| compound | symmetry | functional | worst-axis ρ0λ [×10⁻¹⁶ Ω m²] |
|---|---|---|---|
| MnCuGa | P63/mmc | r2SCAN | 22.6 |
| VW4Cr3 | P4/mmm, tetragonal | r2SCAN | 11.4 |
| Ti2VAuN | P4/mmm | r2SCAN | 22.2 |
| Y2Cu3Si | Fmmm, orthorhombic | r2SCAN | 18.1 |
| Mg7Pd2Ga2 | C2/m, monoclinic | r2SCAN | 19.1 |
| Sr3Zn2In | P4/mmm, tetragonal | r2SCAN | 23.3 |
| Y6GeC2S3 | C2/m, monoclinic | r2SCAN | 115 |
| Sc5Rh2Al4 | Pbam, orthorhombic | r2SCAN | 34.9 |